Simulation summary

| Crystal | Symmetry | Case | Theory | Result |
|---|---|---|---|---|
| CoFeNi2 | P4mm | +2% uniaxial strain along [001] | PBE | unit-cell parameter a 2.472 Å; unit cell dimension c 7.312 Å; calculated density 8.629 g/cm^3; mean nearest-neighbor separation 2.472 Å; shortest Ni–neighbor distance in the first coordination shell 2.472 Å; longest Ni–neighbour distance in the first coordination sphere 2.534 Å |
| Zr5HfCN5 | P3m1 | +3% uniaxial strain along [1-100] | PBEsol | unit-cell parameter a 3.300 Å; unit cell dimension c 15.65 Å; calculated density 8.219 g/cm^3; mean nearest-neighbor separation 2.277 Å; shortest Hf–neighbor distance in the first coordination shell 2.266 Å; longest Hf–neighbour distance in the first coordination sphere 2.332 Å |